Computed values

LiMgF3 [#161] by r²SCAN0 => magnetization M 0.0 μB per atom
lutetium tellurate [#19] by r2SCAN => magnetization M 0.0 μB per atom